compound	space group	case	theory	remark	result
VWSi$_{4}$	P4/mmm	(101) facet, 8.8 Å thick film	DFT (LDA)	-	calculated band gap E$_{g}$ 0.00 eV
Au$_{5}$Ga$_{2}$SnPb	Cm	-	DFT-r2SCAN	-	average volume per atom 20.8 Å^3/atom
SrAuF$_{4}$	I4/mcm	substitutional Cl on the F site, 1 in every 16 substituted	DFT-r2SCAN	-	unit-cell edge length a 5.930 angstrom; unit-cell parameter c 11.26 angstrom; average distance from the dopant atom to the nearest neighboring atom 2.291 angstrom; atomic volume change ΔΩ/Ω$_{0}$ 3.895 %
Hf2NbAl	Cmcm	-	DFT-PBEsol	without LO-TO splitting	highest phonon wavenumber at q = 0 (without LO–TO splitting) 304 cm^-1
SnGe$_{3}$STe$_{2}$Se	P1	-	DFT-PBEsol	-	calculated density 5.915 g/cm^3; average nearest-neighbor distance 2.669 angstrom; unit-cell edge length a 4.174 angstrom; lattice parameter b 5.841 angstrom; unit-cell parameter c 8.095 angstrom; mean Te–neighbor distance (6 nearest neighbors) 2.974 angstrom
Cs4Fe4TeI15	P1	-	WC	not the ground state	max. atomic spin moment m$_{s}$ 3.668 μ_B
Hf2TaNbO8	Cmm2	neutral O vacancy (site 4 of 4), 24-atom cell	DFT-r2SCAN	doubtful: the average over energy may be far from the value at the Fermi level itself, and can even change the other way	average DOS within approximately ±0.4 eV of the Fermi level 0.309 states/eV per atom
ScPt9Sn2	P4/mmm	Bi substituting for Sn, 1 in 4	DFT-PBEsol	-	ΔE$_{sub}$ 1.62 eV
MgLa$_{2}$N$_{2}$	I4/mmm	(100) facet, 9.3 Å thick film	DFT-PBEsol	-	work function Φ 2.55 eV
CsSr2BiO5	Immm	-	DFT-HSE06	-	calculated band gap E$_{g}$ 2.86 eV
HfZrSe$_{3}$Te	C2/m	2D slab, 3-layer-thick film	HISS	-	ionization potential (IP) 5.87 eV
SnNi$_{2}$S$_{3}$	P-3m1	-	rev-vdW-DF2	-	average DOS within approximately ±0.4 eV of the Fermi level 0.561 states/eV per atom; spin polarisation of the electronic states near the Fermi level 2.11 %
W$_{2}$SeTe$_{3}$	-	2D slab	DFT-HSE06	doubtful	EA 3.41 eV
V$_{2}$NbTa$_{2}$C$_{5}$	R-3m	neutral vanadium on the Ta site, relative to the pure elements, supercell of 40 atoms	r2SCAN+SOC	-	formation enthalpy 0.25 eV
KSr2RuO5	Immm	(010) surface, 6.1 Å film	SevenNet-l3i5 (machine-learned potential)	not the ground state	surface energy 0.78 J/m^2
MgGa$_{2}$Al$_{2}$	I4/mmm	(100) facet, 6.2 Å thick film	PBEsol+D3(BJ)	-	calculated band gap E$_{g}$ 0.00 eV
Ba$_{3}$O$_{2}$	I4$_{1}$md	(110) facet, 10.9 Å thick film	DFT-HSE06	doubtful	work function Φ 1.97 eV
Hf$_{5}$Zr$_{3}$N$_{8}$O$_{4}$	Imm2	-	DFT-r2SCAN	doubtful	electron effective mass 0.36 m_0
AgAuS	P2$_{1}$/m	-	DD-RSH-CAM	-	calculated largest eigenvalue gap in the neighborhood of the Fermi level 1.327 eV; calculated occupied-unoccupied gap 1.327 eV
HfRuNiZn	Pmmm	substitutional Co on the Ni site, 1 in every 8 substituted	DFT-r2SCAN	-	average DOS within approximately ±0.4 eV of the Fermi level 0.278 states/eV per atom
TlInTiF$_{6}$	Cm	-	r2SCAN+rVV10+SOC	doubtful	electron effective mass 4.78 m_0
TiIr$_{3}$	P6$_{3}$/mmc	-	HSE12s	-	average DOS within approximately ±0.4 eV of the Fermi level 0.518 states/eV per atom
stannite copper zinc germanium sulfide	-	substitutional Mo on the Cu site, 1 in every 10 substituted	optB88-vdW	doubtful: it includes the strain energy of another functional's geometry	ΔE$_{sub}$ 1.72 eV
USi$_{3}$ (uranium trisilicide)	Pm-3m	(111) facet, 11.5 Å thick film	DFT-HSE06	doubtful: it includes the strain energy of another functional's geometry	surface energy 1.55 J/m^2